Simulation summary

Formula, System, Theory, Remark, O contribution to the conduction band minimum [%], Conduction band edge spin splitting (minority minus majority) [eV]
"substitutionally O-doped InAlP₂ (P-4m2, 1.56% of P sites, 3.4×10²⁰ cm⁻³)", "long-range-ordered alloy, regularly spaced neutral dopants, constrained to the pristine r2SCAN cell, no SO coupling", LAK on r2SCAN geometries, not checked against measurements, 0.3, 0.004